Computed values

* low-density a-InGaZnO₄ model with ρ = 5.24 g·cm⁻³, Ga atom (bonded to 5 O; 3.66 Å from the defect) at an O vacancy holding one H (charge +1; as H on metal; the missing O was bonded to 1 Ga and 2 Zn; nearest metals Ga at 1.6 Å, Zn at 2.0 Å, Zn at 2.1 Å, Zn at 3.4 Å and Ga at 3.6 Å): HSE06 on r2SCAN geometries (remark: such values missed their lab check; a learned potential made the glass; the sign means little, as η is near 1) quadrupole coupling C_Q of ⁷¹Ga -12.8 MHz